formula & case & functional & remark & solution energy (taking up monoclinic ZrO2 and giving off monoclinic HfO2) [eV per Zr] & change on doping in the vacuum-level step (face near the dopants minus far face) [eV] \\
\hline
free-standing (001) slab of monoclinic (P21/c) HfO2 with 6 cation layers & 2×1 cell, bare, doped with 1 Zr for Hf per 53 Å² cell, dopants in the second cation layer & LDA on r²SCAN+rVV10 geometries & not checked against measurements & -0.032 & -0.02 \\